First-principles data

a-As$_2$Se$_3$, reaction As-Se + HF → As-F + H-Se of one molecule with one As-Se bond, at one 2.43 Å bond picked for a low product, with the attacked As bonded to 3 Se, and the leaving Se to 2 As at an angle of 88° to the bond, at the transition state / r2SCAN+rVV10 (remark: a learned potential made the glass; other bonds change too; the highest of 3 saddles) / imaginary vibrational frequency with the remaining glass atoms frozen: 305 1/cm / d(As–Se) between the attacked and leaving atoms: 2.65 Å / distance between the attacked As and the F of the molecule: 3.31 Å / internuclear distance r from the transferred H to the F of the attacking molecule: 1.63 Å / distance of the transferred hydrogen atom from the leaving selenium atom: 1.52 Å